Calculated properties

S6Y5 (No. 12)
functional: PBEsol
K_0: 80 GPa

Ge3Sn(100) (No. 5), H-capped slab of thickness 4.2 Å
functional: BEEF-vdW
conduction band minimum below the vacuum level: 3.51 eV

Al9Nb2Ta(110) (No. 12), 10.5 Å thick layer
functional: optB88-vdW
work function Φ: 3.83 eV

Cs2H4Pt(100) (No. 136), 6.1 Å thick layer
functional: HSE12s
calculated band gap E_g: 3.99 eV

PtS2SnTe2 (No. 156)
functional: HSE06+D3(BJ)
E_f: -0.48 eV per atom

As3GeInZn (No. 8)
functional: HSE06
density of electronic states g(E) within roughly 0.4 eV on either side of the Fermi level: 0.018 states/eV per atom

AgAl3Ge2La3 (No. 157), neutral antisite Ge on the Al sublattice, calculated in a cell of 27 atoms
functional: LDA
density of electronic states g(E) within roughly 0.4 eV on either side of the Fermi level: 0.415 states/eV per atom

Mo3Se8Ti (No. 25), neutral vacancy on the Se sublattice (site 3 of 4), calculated in a cell of 48 atoms
functional: r2SCAN+rVV10
average outward breathing displacement of the defect's nearest neighbours: -0.035 angstrom
displacement d_max of the most displaced host atom: 0.078 angstrom

CoCuNi2(100) (No. 139), 7.0 Å thick layer
functional: LDA
density of electronic states g(E) within roughly 0.2 eV on either side of the Fermi level: 1.409 states/eV per atom
DOS spin polarization near E_F: -69.85 %
largest atomic spin magnetic moment: 1.740 Bohr magnetons

CCo4Ga2Mn2(101) (No. 139), 16.8 Å thick layer
functional: PET-OMat-S (machine-learned potential)
E_surf: 1.78 J/m^2

Nb6Mo5Pt (Immm)
functional: r2SCAN
a-axis length: 4.550 angstrom
lattice parameter b: 6.433 angstrom
lattice parameter c: 13.65 angstrom
density: 10.24 g/cm^3
⟨d_NN⟩: 2.769 angstrom
minimum distance between any two atoms: 2.756 angstrom

Cu2HfPt2Zr7 (No. 8)
functional: r2SCAN
E_f: -0.46 eV per atom